1. Th3P4-type Sm₃S₄: PBEsol energy to promote an f electron to empty band states (Hubbard-I limit) 0.7 eV
2. delafossite EuCuO₂: PBEsol energy to promote an f electron to empty band states (Hubbard-I limit) 8.0 eV